Calculated properties

## RbAlS2 [Ama2], neutral interstitial Rb (Rb_i), 48 atoms/cell
r2SCAN results
largest shift of a host atom: 1.711 Å